formula & space group & case & theory & remark & result \\
\hline
adsorbed CH$_{4}$ on clean In$_{0.5}$Ga$_{0.5}$As(110) & - & molecular adsorption, coverage 0.69 nm⁻² & HSE06-D3//r2SCAN+rVV10 & the same calculation in r2SCAN+rVV10 missed its lab check; the alloy is an ordered stand-in & E$_{ad}$ (negative values indicate attraction to the surface) -0.25 eV \\
TiB$_{2}$ & P6/mmm & vacancy-mediated Al diffusion, substitutional on the Ti site, paired with V_Ti & r2SCAN & - & Bader atomic charge of aluminum in the transition-state configuration 2.27 e; Al magnetic moment at the saddle point 0.0 Bohr magnetons; defect relaxation volume in the saddle-point configuration 3.9 Å3; closest Al-B contact in the saddle-point configuration 2.22 angstrom; closest Al-Ti contact in the saddle-point configuration 2.56 angstrom \\
Si–N bond cleavage in Si(OH)$_{3}$-NHSi(CH$_{3}$)$_{3}$ (a cluster model of SiCN) by H$_{3}$PO$_{4}$ in aqueous solution & - & 3 extra explicit H2O, [etchant] = 1 M, associative pathway & r2SCAN-D4/SMD//B3LYP-D4 & this method missed its lab check; the change with temperature is unreliable; ωB97M-V's Si-N barriers are far below those from measured etch rates & log10 k (Eyring, per bond, k in s⁻¹, 80 °C, 1 M etchant) 9.6; log10 k (Eyring, per bond, k in s⁻¹, 160 °C, 1 M etchant) 8.1 \\
single gas-phase pair of neutral Al and Mn atoms & - & lowest-energy state found, with respect to the isolated atoms & scalar-relativistic PBE0 & not checked against measurements & interatomic potential energy U(r) at r = 0.15 Å 11076.1 eV; interatomic potential energy U(r) at r = 0.2 Å 6322.8 eV; interatomic potential energy U(r) at r = 0.25 Å 4012.4 eV; interatomic potential energy U(r) at r = 0.3 Å 2702.0 eV; interatomic potential energy U(r) at r = 0.35 Å 1824.6 eV; interatomic potential energy U(r) at r = 0.4 Å 1267.0 eV \\
Ta(NMe2)5 adsorbed on bare bixbyite In2O3(111) & - & molecular adsorption, coverage 0.56 nm⁻² & RPBE-D3//r2SCAN+rVV10 & not checked against measurements; partly dissociated, with a bond stretched by over 18% & E$_{ad}$ (negative values indicate attraction to the surface) -1.31 eV \\
β-Si$_{3}$N$_{4}$ & - & Sn replacing Si (Sn$_{Si}$), charge -1, spin 1/2, about Cs symmetry, nucleus: Si with 4 N at 1.68 to 1.76 Å, 3.07 Å from the atom with the most spin, mean of 2 alike & r2SCAN on HSE06 geometries & this charge is never the stable one; the isotropic part lacks core polarization & isotropic ²⁹Si hyperfine parameter A$_{iso}$ 7.09 MHz; anisotropic ²⁹Si hyperfine constant b (A∥ = a + 2b) -0.48 MHz \\
InGaZnO$_{4}$ (amorphous) & - & Zn atom (bonded to 4 O at 1.91 to 2.13 Å), quenched structure 4, no defects & r2SCAN & such values missed their lab check; a learned potential made the glass & electric quadrupole interaction constant C_Q(⁶⁷Zn) -22.9 MHz; EFG tensor asymmetry 0.42 \\
o-HfO$_{2}$ & Pca2$_{1}$ & interstitial Li (Li$_{i}$), each chemical potential set to the energy per atom of the pure element & r2SCAN with HSE06 band edges & a lower state may be missing; not checked against measurements & formation energy for E$_{F}$ in the middle of the band gap -0.25 eV; favoured charge state with the Fermi energy at the middle of the band gap 1 e \\
lanthanum-doped wurtzite AlN (33.3% of cation sites) & - & (0001) film, +2% epitaxial strain, one Al$_{32}$La$_{16}$N$_{48}$ SQS supercell & r2SCAN+rVV10 & not checked against measurements & basal-plane static dielectric constant at fixed strain 16.56; ε$_{33}$^S (static) 18.61 \\
TiCl$_{4}$ on the fluorinated α-Al$_{2}$O$_{3}$ (0001) face with 5.1 on-top F and 5.1 bridging F per square nanometre & - & molecular adsorption, coverage 0.73 nm⁻² & RPBE-D3//r2SCAN+rVV10 & not checked against measurements & E$_{ad}$ (negative values indicate attraction to the surface) -0.54 eV \\
gas-phase reaction HfCp2Cl2 → HfCp2Cl + Cl & - & - & rev-vdW-DF2//PBE0-D3(BJ) & not checked against measurements & reaction enthalpy at 298 K 445.4 kJ/mol \\
α-cristobalite SiO2(101) with 4.9 single silanols per nm² & - & reaction Hf-O-H* + ZrCl4 → Hf-O-ZrCl3* + HCl (next cycle's ligand exchange; following O-H* + HfCl4 → O-HfCl3* + HCl and then O-HfCl3* + H2O → O-HfCl2(OH)* + HCl and then O-HfCl2(OH)* + H2O → O-HfCl(OH)2* + HCl and then O-HfCl(OH)2* + H2O → O-Hf(OH)3* + HCl; the grafted Hf is bonded to one O and one OH of the surface), 1.63 nm² cell & r2SCAN+rVV10 & this method missed its lab check on barriers; a lower path may exist & relative energy of the transition state (zero = separated reactants) -0.77 eV; barrier for the back reaction of the adsorbed products 0.01 eV \\
unimolecular decomposition of SF$_{4}$Br(g) to SF$_{4}$(g) and Br(g) & - & - & B2GP-PLYP-D3(BJ)//ωB97X-D3(BJ) & not checked against measurements; a species has a lower, rearranged form; the neutral has a lower form & D_0 -0.78 eV \\
the reaction CCHCHCHC* + O* → CCHCCHC* + OH* on Ru(0001) & - & - & RPBE//rev-vdW-DF2 & not checked against measurements & energy change of the surface reaction, each species adsorbed on its own 1.36 eV \\
Si(111) slab with every first-layer Si singly terminated by Cl & - & surface Si atom (bonded to 4 Si; 2.8 Å below the surface's top heavy atom; one of 9 alike) & PBEsol ΔSCF on r2SCAN+rVV10 geometries & - & Si 2p3/2 binding energy (referenced to the vacuum level, calibrated to one measured line) 104.98 eV; Si 2p3/2 CLS relative to the substrate component -0.16 eV \\
the reaction MoO2(CH3)Br* → MoO2Br* + CH3* on Mo(110) & - & - & rev-vdW-DF2 & - & transition-state Mo–C bond length for the bond being broken 2.99 angstrom; absolute value of the transition-state imaginary frequency, frozen slab 133 cm-1; net Bader charge on the adsorbate in the activated complex -2.38 e; E$_{ZPE}$(TS) − E$_{ZPE}$(IS) -0.06 eV \\